DFT results

bare AlN(10-10), Ga atom (in C4H10Ga; bonded to 2 C, and to 2 N and Al of the surface) of reacted GaEt3 (split into C4H10Ga (on Al and N) and C2H5 (on Al)), coverage 1.08 per nm² by r2SCAN on r2SCAN+rVV10 geometries (remark: other products may be lower) -> ground-state QTAIM charge of Ga 1.34 e, Ga Bader charge (core-hole state, incl. hole charge) 1.59 e, number of electrons gained by the adsorbate on core-hole formation from Bader analysis, which overestimates the charge transfer 0.34
zinc-blende GaP [F-43m], Mg on Ga's site next to O on P's site, charge -2 by DFT (r2SCAN) -> mean Bader charge per atom for 2 Ga atoms lying 2.5 Å from the defect center 1.03 e, Bader effective charge of an individual Ga atom at a distance of 2.7 Å from the defect center 0.26 e, Bader effective charge of an individual P atom at a distance of 2.9 Å from the defect center -0.94 e, mean Bader charge per atom for 2 P atoms lying 3.3 Å from the defect center -0.99 e, mean Bader charge per atom for 2 P atoms lying 3.6 Å from the defect center -0.80 e, mean Bader charge per atom for 2 P atoms lying 3.8 Å from the defect center -0.82 e